Computed values

We ran HSE06 on W_Sb in stibnite antimony trisulfide (Wyckoff 4c, CN = 5 (S), d_avg = 2.70 Å) and found that its nearest-neighbor W-S distance (charge state +3) is 2.24 Å, its W off-site displacement, q = +3 is 0.31 Å, its nearest-neighbor W-S distance (charge state +2) is 2.34 Å, its W off-site displacement, q = +2 is 0.31 Å, its nearest-neighbor W-S distance (charge state +1) is 2.38 Å and its W off-site displacement, q = +1 is 0.25 Å.